Simulation summary

We ran r²SCAN on interstitial F at the coincidence interface of Si-terminated CoSi2(111) with N-terminated wurtzite AlN(000-1) (most energetically favourable site, 1 impurity atom per 1.10 nm², cell matching 9:13, misorientation 13.9°, strain on AlN 0.7%/0.7%) (remark: an idealized interface, with no sites tried inside the AlN) and found that its nearest Si neighbor distance of the F solute is 1.70 Å, its nearest Al neighbor distance of the F solute is 2.13 Å, its nearest Co neighbor distance of the F solute is 2.15 Å, its Bader charge of the F solute is -0.94 e and its Voronoi atomic volume of segregated F is 12.4 Å^3.
When an F interstitial at the Σ5 (310)/[001] symmetric tilt GB in CoSi₂ (fluorite structure) (energetically preferred site, 0.89 nm² of boundary area per solute atom) is calculated with r²SCAN, the nearest Si neighbor distance of the F solute is 1.80 Å, the Bader charge of the F solute is -0.99 e and the Voronoi atomic volume of segregated F is 14.2 Å^3.